Computed values

## Ru thermal ALD on Ru(0001) with RuH<sub>2</sub>(PF<sub>3</sub>)<sub>4</sub> as the precursor and CH<sub>3</sub>CH<sub>2</sub>OH as the co-reactant, doses: 10 Pa for 2 s then 100 Pa for 10 s, with 5 s purges
a mean-field microkinetic model on rev-vdW-DF2 (worse than guessing on published processes) results
remark: this model missed its lab check; no growth of Ru, with solid C favoured; that may be false, as this functional puts deposition too far uphill; not yet steady
net Ru growth per cycle (100 °C): 0.13 atoms/nm²
net Ru growth per cycle (300 °C): 0.00 atoms/nm²
net Ru growth per cycle (400 °C): 0.00 atoms/nm²